DFT results

| crystal | symmetry | case | theory | remark | result |
|---|---|---|---|---|---|
| rhombohedral ZnScInO4 | R3m | +2% biaxial strain in the (0001) plane | optB86b-vdW | - | calculated minimum direct band gap 1.733 eV |
| tetragonal Al3Ti2 | I4/mmm | - | DFT (PBEsol) | - | elastic tensor component C33 158.2 GPa; elastic tensor component C44 59.08 GPa; Poisson's ratio (Voigt–Reuss–Hill average) 0.308; longitudinal wave velocity of the polycrystalline aggregate 6.897 km/s; vt (polycrystal) 3.633 km/s; Debye temperature ΘD from the average sound velocity 481.3 K |
| Nb3Ti4Ge4 | Immm | - | N12 | - | D(E) averaged from about 0.4 eV below to about 0.4 eV above EF 0.778 states/eV per atom |
| Tl3BiTe4 | I4/mmm | - | DFT (PBEsol) | - | V/N 32.1 A^3/atom |
| tetragonal Cu3W | P4/mmm | - | r2SCAN meta-GGA | - | V/N 12.7 A^3/atom |
| monoclinic ScInGe2O7 | C2 | C2 order with 33% unlike pairs | MACE-MPA-0 (machine-learned potential) | - | E − E(C2 order, 100% unlike pairs) -1.413 meV/atom |
| triclinic SnAg2SiTe4 | P1 | +3% uniaxial strain along [010] | HSE06 hybrid DFT | - | calculated Eg 0.50 eV |
| orthorhombic B8P6SbAs | Amm2 | - | HSE06 hybrid DFT | - | unit-cell parameter a 6.559 Å; cell length b 6.558 Å; c 9.263 Å; mass density 3.909 g/cc; avg. NN distance rNN 1.974 Å; shortest Sb–neighbor distance in the first coordination shell 2.180 Å |
| trigonal LaIn3As2 | P-3m1 | - | PET-MAD-S 1.6 (machine-learned potential) | - | incompressibility 60 GPa |
| LaLuO3 | Imma | - | TPSS | doubtful: it includes the strain energy of another functional's geometry | heat of formation -3.55 eV per atom |
| MgCdS2 | P-4m2 | on the lattice of MgCdSe2 | r2SCAN meta-GGA | - | elastic tensor component C33 48.58 GPa; elastic tensor component C44 27.37 GPa; Poisson's ratio (Voigt–Reuss–Hill average) 0.234; longitudinal wave velocity of the polycrystalline aggregate 4.421 km/s; vt (polycrystal) 2.607 km/s; Debye temperature ΘD from the average sound velocity 284.8 K |
| monoclinic Ga6N2P3As | Cm | - | DFT-LDA | doubtful: it includes the strain energy of another functional's geometry | heat of formation -0.40 eV per atom |